Calculated properties

Li$_{3}$Ag$_{3}$Sn$_{2}$ (Pmmm) was studied in DFT-PBE, where its density of states within about 0.4 eV of the Fermi level equals 0.318 states/eV per atom.
Within DFT (LDA), CoNi$_{2}$Al$_{3}$ (P-3m1) is found to have a density of states within about 0.4 eV of the Fermi level of 0.574 states/eV per atom and an energy of mixing from NiAl and CoAl in the Pm-3m structure of 23.11 meV/atom.
Within DFT-PBEsol, Mn (manganese) (Fm-3m) is found to have a density of states within about 0.4 eV of the Fermi level of 1.424 states/eV per atom.
Within LAK, a neutral aluminum monovacancy in CaF2-type platinum dialuminide (48 atoms/cell) is found to have a density of states within about 0.4 eV of the Fermi level of 0.367 states/eV per atom.
Within DFT-PBE, arsenic incorporated on the germanium sublattice (site 2 of 3) in SnGe (P3m1) (site fraction 1/12) is found to have a density of states within about 0.4 eV of the Fermi level of 0.196 states/eV per atom.
Within DFT (r2SCAN), AuSn$_{2}$In$_{2}$ (C222) is found to have a density of states within about 0.4 eV of the Fermi level of 0.372 states/eV per atom.
W substituting for Ti (next to 6 N) in Ti2CN (R-3m) (6.25% W) was studied in optB88-vdW, where its density of states within about 0.4 eV of the Fermi level equals 0.340 states/eV per atom.
Within DFT-PBE, neutral lutetium on the ruthenium site in LuRu$_{2}$Si$_{2}$ (I4/mmm) (25 atoms/cell) is found to have a density of states within about 0.4 eV of the Fermi level of 0.524 states/eV per atom.
Within DFT (r2SCAN), a neutral O interstitial in LaGa2 (Cmmm) (under -2.4% of biaxial strain in the (11-20) plane, 24-atom cell) is found to have a density of states within about 0.4 eV of the Fermi level of 0.428 states/eV per atom.
A neutral magnesium monovacancy in Li$_{4}$CaMgSi$_{2}$ (R3m) (32 atoms/cell) was studied in DFT (r2SCAN), where its density of states within about 0.4 eV of the Fermi level equals 0.245 states/eV per atom.
Al substituting for Sn (next to 6 Ag and 3 Sc) in ScAgSn (P31m) (1 in 9) was studied in r2SCAN+SOC, where its density of states within about 0.4 eV of the Fermi level equals 0.294 states/eV per atom.
Within LAK, hafnium incorporated on the zirconium sublattice in ZrCuSi$_{2}$ (P4/nmm) (25% Hf doping) is found to have a density of states within about 0.4 eV of the Fermi level of 0.343 states/eV per atom.
A neutral native indium interstitial in BaIn$_{4}$ (I4/mmm) (25 atoms/cell) was studied in DFT (r2SCAN), where its density of states within about 0.4 eV of the Fermi level equals 0.308 states/eV per atom.
Antimony incorporated on the sulfur sublattice in PtSSe (C2/m) (site fraction 1/12) was studied in PBE+D3(BJ), where its density of states within about 0.4 eV of the Fermi level equals 0.213 states/eV per atom.
Within LAK, Hf2SSe2Te (P3m1) (under +1.2% of biaxial strain in the (0001) plane (on the ordered crystal's own axes)) is found to have a density of states within about 0.4 eV of the Fermi level of 0.123 states/eV per atom.
Within SCAN, ZrTaW$_{2}$Si$_{8}$ (C222) is found to have a density of states within about 0.4 eV of the Fermi level of 0.315 states/eV per atom.
Within DFT (LDA), selenium incorporated on the phosphorus sublattice in SrCuP (P6$_{3}$/mmc) (site fraction 1/8) (remark: doubtful) is found to have a density of states within about 0.4 eV of the Fermi level of 0.232 states/eV per atom.
Phosphorus incorporated on the carbon sublattice (site 1 of 2) in CSi$_{3}$ (P3m1) (site fraction 1/8) was studied in DFT (LDA), where its density of states within about 0.4 eV of the Fermi level equals 0.163 states/eV per atom.
TiGa$_{3}$O$_{6}$ (R3) was studied in WC, where its density of states within about 0.4 eV of the Fermi level equals 0.323 states/eV per atom, its spin polarisation near the Fermi level equals 88.34 % and its largest spin moment on one atom equals 0.679 μB.
Selenium incorporated on the antimony sublattice in In$_{2}$PSb (R3m) (site fraction 1/7) was studied in DFT-PBEsol, where its density of states within about 0.4 eV of the Fermi level equals 0.151 states/eV per atom.
TiVCN (R3m) was studied in DFT-PBE, where its density of states within about 0.4 eV of the Fermi level equals 0.445 states/eV per atom.
Within DFT-PBE, LaSb$_{2}$ (lanthanum diantimonide) (Cmce) (remark: doubtful) is found to have a density of states within about 0.4 eV of the Fermi level of 0.404 states/eV per atom.
Within DFT-PBEsol, a neutral native cobalt interstitial in HfCoSi (Imm2) ((110) biaxial strain ε = -0.75% (indexed on the ordered crystal's axes), 24 atoms per cell) (remark: doubtful) is found to have a density of states within about 0.4 eV of the Fermi level of 0.774 states/eV per atom.
Nb4TaN5 (Amm2) was studied in DFT-PBE, where its density of states within about 0.4 eV of the Fermi level equals 0.116 states/eV per atom.